Computed values

| Compound | Symmetry | Method | Result |
|---|---|---|---|
| cobalt(II) metaphosphate | #15 | PBEsol+DMFT at 600 K with no U on the anions | optical absorption edge of the insulator at α = 5 μm⁻¹ from dynamical mean-field theory 6.2 eV; DMFT-calculated linear absorption coefficient for 633 nm light 0.0 per μm; DMFT reflectance at 633 nm 7 %; Eg (paramagnetic, DMFT optics) 4.3 eV; DMFT-calculated solar absorptivity of the insulator at a film thickness of 200 nm 0.00 % |
| nickel orthoarsenate | #64 | r2SCAN+DMFT at 600 K with no U on the anions | optical absorption edge of the insulator at α = 5 μm⁻¹ from dynamical mean-field theory 3.9 eV; DMFT-calculated solar absorptivity of the insulator at a film thickness of 200 nm 1 %; DMFT-calculated linear absorption coefficient for 633 nm light 0.0 per μm; DMFT reflectance at 633 nm 11 %; Eg (paramagnetic, DMFT optics) 2.7 eV |